When an O atom (neighbours Zn at 1.98 Å (which has 4 O), Zn at 2.18 Å (4 O), In at 2.21 Å (6 O), In at 2.25 Å (6 O); 1.75 Å from the defect) at an O vacancy holding one H (charge +1; as H on metal; the missing O was bonded to 1 In, 1 Ga and 2 Zn; nearest metals Ga at 1.9 Å, Zn at 2.0 Å, In at 2.1 Å, Zn at 2.6 Å and Ga at 3.5 Å) in a-InGaZnO4 (cooling rate 270 K/ps) is calculated with LAK ΔSCF on r2SCAN geometries (remark: not checked against measurements; a learned potential made the glass; without the cell's charged background, about 0.2 eV higher per unit of positive charge), the O 1s binding energy relative to the average for oxygen in the defect-free film is -0.32 eV.